Q: What does r²SCAN give for VNi2Ir2 (C2/m)?
A: The (ρλ)_max (worst transport axis) is 8.92 ×10⁻¹⁶ Ω m² and the spin polarisation of the current is 3 %.

Task: estimate the r²SCAN result for Sc4AlSnN2 (P-6m2).
Answer: (ρλ)_max (worst transport axis) 68.2 ×10⁻¹⁶ Ω m²

Task: estimate the r²SCAN result for Y2Fe2C3 (C2/m).
Answer: (ρλ)_max (worst transport axis) 47.8 ×10⁻¹⁶ Ω m²

Q: What does r²SCAN give for Hf2Rh3Zn2 (C2/m)?
A: The (ρλ)_max (worst transport axis) is 19.2 ×10⁻¹⁶ Ω m².

Task: estimate the r²SCAN result for Mn2PdPt3 (Pmc21).
Answer: (ρλ)_max (worst transport axis) 30.2 ×10⁻¹⁶ Ω m² and spin polarisation of the current 11 %

Q: What does r2SCAN+rVV10 give for FeSe2F2 (Cmmm)?
A: The (ρλ)_max (worst transport axis) is 79.4 ×10⁻¹⁶ Ω m².

Task: estimate the r²SCAN result for Sc4Ru3Al (P4/mmm).
Answer: (ρλ)_max (worst transport axis) 12.4 ×10⁻¹⁶ Ω m²

Q: What does r²SCAN give for V4CuAlC2 (P-6m2)?
A: The (ρλ)_max (worst transport axis) is 40.3 ×10⁻¹⁶ Ω m².